Calculated properties

We ran r²SCAN on an O atom (bonded to 1 In and 2 Ga; to 1 In, 2 Ga and 1 Zn without the defect; 3.97 Å from the defect) at interstitial H (charge -1; as a hydroxyl; nearest metals Ga at 2.2 Å, Zn at 2.4 Å, Ga at 2.4 Å, In at 2.9 Å and Ga at 3.0 Å) in amorphous InGaZnO₄ (remark: not checked against measurements; a learned potential made the glass; metals trap two of the electrons, and in HSE06 such forms are almost never as stable as charge +1; includes a lasting rearrangement of the glass; without the cell's charged background, about 0.2 eV higher per unit of positive charge; with the core hole its sign may differ) and found that its O 1s BE shift (initial state only) vs. mean O BE of the defect-free film is -0.13 eV and its O 1s binding energy shift in the initial-state approximation, relative to the same atom without the defect is -0.53 eV.